First-principles data

Compound, Space group, Theory, Result
MgNbRuIr, F-43m, DFT-r2SCAN, second-order elastic constant C11 375 GPa; second-order elastic constant C12 144 GPa; second-order elastic constant C44 118 GPa
ZrIr4Zn2Sn, P4/mmm, DFT-r2SCAN, n(Zr 4d) per atom summed over filled states 3.1; band center ε_4d − E_F of occupied Zr states -3.45 eV; n(Ir 5d) per atom summed over filled states 8.3; band center ε_5d − E_F of occupied Ir states -2.92 eV; n(Zn 3d) per atom summed over filled states 10; band center ε_3d − E_F of occupied Zn states -7.46 eV
Ba2YZrO6, Fm-3m, DFT-HSE06, maximum absolute site-projected moment within O spheres 0.18 μB
Ba₂Ga₂As₂P, "C2/m, No. 12", r2SCAN+rVV10, volume per atom 27 Å^3/atom
Sc₂MgPd₄Ga, "R3̄m, No. 166", DFT-r2SCAN, ΔE_f -0.9 eV per atom
Mg2AgAu4In, R-3m, DFT-r2SCAN, C_abs/V of a small sphere in water (400–700 nm) 10 μm²/μm³; C_abs/V of a small sphere in water (700–1350 nm) 2.7 μm²/μm³
Cs₃CeEr₃Se₈, "R3̄m, No. 166", r2SCAN+rVV10, energy separation ΔE to the next valence band 0.00 eV
AgMnPO₄, "P1̄, No. 2", r2SCAN+U, largest sphere-integrated spin magnetic moment 4.19 μB
ScHfTi, "Cmcm, No. 63", DFT-r2SCAN, "plasma frequency ω_p 2.73 eV; v_F,rms 2.61 ×10⁵ m/s; bulk resistivity × electron mean free path 18.4 ×10⁻¹⁶ Ω m²; minimum plasma frequency 2.42 eV; largest principal plasma frequency 3.23 eV; product of resistivity and electron mean free path along the most favourable axis 13.3 ×10⁻¹⁶ Ω m²"
Ti₂V₃Ru, "P6₃/mmc, No. 194", DFT-r2SCAN, spectral width of the hyperbolic regime 0.00 eV; mean imaginary part of the interband dielectric function from 800 to 2500 nm 60
ordered Pd₃Ga₀.₇₅Al₀.₂₅, "P4/mmm, No. 123", DFT-r2SCAN, ρλ figure of merit along the worst transport axis 11.8 ×10⁻¹⁶ Ω m²
Nb₅GaB₂, "I4/mcm, No. 140", DFT-r2SCAN, mean atoms-in-molecules (AIM) basin volume for Nb 15.1 Å³; mean atoms-in-molecules (AIM) basin volume for Ga 18.0 Å³; mean atoms-in-molecules (AIM) basin volume for B 11.3 Å³